DFT results

Compound  Symmetry  Method  Remark  Magnetization M [Bohr magnetons per atom]
SbSe2  C2/m  r2SCAN+rVV10  -  0.00
MgSn(BO3)2  R-3  r2SCAN+rVV10  -  0.00
Sr5O4Te  I-4  r²SCAN  -  0.00
SbF3 (antimony trifluoride)  Ama2  optB86b-vdW  -  0.00
Ti22WO48  P2/m  r2SCAN+U  -  0.00
Ag2MgSn2Cl8  Pnn2  r2SCAN+rVV10  -  0.00
Sc2Zr3C3O3  P2_1/m  r²SCAN  -  0.00
ordered Pt2Hg0.5Cd0.5B  I-42m  PBEsol  -  0.00
Au2Zn  P-3m1  r²SCAN  -  0.00
Rh2Ga3As4  P-4m2  r2SCAN+rVV10  the magnetic order is undecided  0.06
Cs2Sn2Te5  I-42m  HSE06+D3  -  0.00
Pm29CdN29S  P4/m  r²SCAN  4f moments left out  0.00
Zr3C2Bi2  R-3m  r²SCAN  -  0.00
Zr3ON3  I-43m  r²SCAN  -  0.00
Ti2HgO  R-3m  r²SCAN  -  0.00
ordered K0.5Na0.5C  Pnma  r²SCAN  -  0.00
L12 scandium trialuminide  Pm-3m  r²SCAN  -  0.00
KHf12B16Bi7  R3m  r2SCAN+rVV10  the magnetic order is undecided  0.03
La3Ni7Ge  Pn-3m  r²SCAN  the magnetic order is undecided  0.07
V18Te17  P-6m2  r2SCAN+rVV10  -  0.00
K8Zr18N27  P-3m1  r²SCAN  -  0.00
Na4CaMgPd4  Cmmm  r²SCAN  -  0.00
Cs2Pt2In  R-3m  r2SCAN+rVV10  -  0.00
Mn2Pd  I4/mmm  r²SCAN  -  0.00